Within DFT-r2SCAN, ScHfIr [#62] is found to have a ρλ figure of merit along the worst transport axis of 25.7 ×10⁻¹⁶ Ω m². Within DFT-r2SCAN, TbFe4Al9Si6 [P42/nmc] is found to have a ρλ figure of merit along the worst transport axis of 464 ×10⁻¹⁶ Ω m². Within DFT-r2SCAN, Ni3Ru2Ir4 [#12] is found to have a ρλ figure of merit along the worst transport axis of 12.1 ×10⁻¹⁶ Ω m². Sc3RuGa3 [#12] was studied in DFT-r2SCAN, where its ρλ figure of merit along the worst transport axis equals 72.2 ×10⁻¹⁶ Ω m². Within DFT-r2SCAN, FeNi15Ge4 [#123] is found to have a ρλ figure of merit along the worst transport axis of 57.0 ×10⁻¹⁶ Ω m² and a current spin polarisation P of 55 %. Within DFT-r2SCAN, NiCu4Ga [#12] is found to have a ρλ figure of merit along the worst transport axis of 11.1 ×10⁻¹⁶ Ω m². Within DFT-r2SCAN, Fe4Ge [#2] is found to have a ρλ figure of merit along the worst transport axis of 14.8 ×10⁻¹⁶ Ω m² and a current spin polarisation P of 73 %. La2TiPt4Ga3 [P-4m2] was studied in DFT-r2SCAN, where its ρλ figure of merit along the worst transport axis equals 119 ×10⁻¹⁶ Ω m². Within DFT-r2SCAN, CaLaNiCu [#38] is found to have a ρλ figure of merit along the worst transport axis of 23.9 ×10⁻¹⁶ Ω m². V2WSi6 [#21] was studied in DFT-r2SCAN, where its ρλ figure of merit along the worst transport axis equals 45.1 ×10⁻¹⁶ Ω m². Mg2Au3In [P4/mmm] was studied in DFT-r2SCAN, where its ρλ figure of merit along the worst transport axis equals 13.0 ×10⁻¹⁶ Ω m². Within DFT-r2SCAN, Sc6Ge2SbS3 [C2/m] is found to have a ρλ figure of merit along the worst transport axis of 37.0 ×10⁻¹⁶ Ω m². Within DFT-r2SCAN, Y3Pd2PtIn3 [P-62m] is found to have a ρλ figure of merit along the worst transport axis of 22.5 ×10⁻¹⁶ Ω m². Within DFT-r2SCAN, Ti4CuAg [#123] is found to have a ρλ figure of merit along the worst transport axis of 24.9 ×10⁻¹⁶ Ω m². IrIn3 [P42/mnm] was studied in DFT-r2SCAN, where its ρλ figure of merit along the worst transport axis equals 56.5 ×10⁻¹⁶ Ω m². ScPd2Al2 [#12] was studied in DFT-r2SCAN, where its ρλ figure of merit along the worst transport axis equals 23.9 ×10⁻¹⁶ Ω m².